DFT results

Calculations on gaseous CNMe (name: methyl isocyanide) with ωB97M-V//ωB97X-D3(BJ) yield a C 2s share of the orbital emptied by vertical ionization of 49 %, a C 2p share of the orbital emptied by vertical ionization of 46 % and a root-mean-square radius of the orbital emptied by vertical ionization of 1.0 Å.